{"compound": "Sc5Ir3", "space_group": "P-1", "system": "hafnium replacing scandium (site 2 of 3), 1 in every 20 substituted", "method": "PET-OMAD-S (machine-learned potential)", "substitution energy [eV]": 0.14}
{"compound": "Ba2Pd5B4", "space_group": "C2/m", "system": "aluminum replacing boron (9-fold site), 1 in every 12 substituted", "method": "HSE06 hybrid DFT", "remark": "doubtful: it includes the strain energy of another functional's geometry", "substitution energy [eV]": 0.77}
{"compound": "Ba2Cu3O5", "space_group": "C2/m", "system": "Cr substituting for Cu (4-fold site), 1 in 15", "method": "r²SCAN+rVV10", "remark": "doubtful: it includes the strain energy of another functional's geometry", "substitution energy [eV]": -2.63}
{"compound": "MnBiAsO5", "space_group": "P-1", "system": "aluminum replacing manganese, 1 in every 4 substituted", "method": "DFT (PBEsol)", "remark": "doubtful: it includes the strain energy of another functional's geometry", "substitution energy [eV]": -1.90}
{"compound": "Nb8AsP7", "space_group": "Amm2", "system": "sulfur replacing phosphorus (site 4 of 5), 1 in every 14 substituted", "method": "HSE06 hybrid DFT", "remark": "doubtful: it includes the strain energy of another functional's geometry", "substitution energy [eV]": -0.14}
{"compound": "InGa3PAs3", "space_group": "R3m", "system": "Pb substituting for In, 1 in 4", "method": "DFT (PBEsol)", "remark": "doubtful", "substitution energy [eV]": 1.31}
{"compound": "Zr2GaSb3", "space_group": "P-4m2", "system": "zinc replacing gallium, 1 in every 4 substituted", "method": "GAM", "substitution energy [eV]": 0.64}
{"compound": "SrPt4P6", "space_group": "C2/c", "system": "yttrium replacing strontium, 1 in every 4 substituted", "method": "r²SCAN+D3(BJ)", "substitution energy [eV]": 0.05}